Simulation summary

- ordered Mg0.8Zn0.2O (Cmc2_1): HSE06 with spin-orbit coupling where it matters, over all directions mean electron effective mass 0.37 m_e